Q: What does DFT-PBEsol give for a Ge_O center in iron(III) oxide [R3̄c] (1 in 24)?
A: The D(E) averaged from about 0.4 eV below to about 0.4 eV above E_F is 0.773 states/eV per atom, the electron spin polarization in an energy window around E_F is -41.85 %, the net spin magnetisation per cell is 35.39 Bohr magnetons and the largest local magnetic moment (spin contribution) is 3.283 Bohr magnetons.